{"formula": "monoclinic SnGe2SiO8", "sg": "P2/m", "case": "+1% biaxial strain in the (001) plane", "xc": "DFT-PBEsol", "lattice constant a [Å]": 4.468, "lattice constant b [Å]": 2.953, "lattice constant c [Å]": 8.888, "density [g/cm³]": 5.948, "mean distance to the nearest neighbour [Å]": 1.872, "shortest distance from Si to its first shell of neighbours [Å]": 1.781}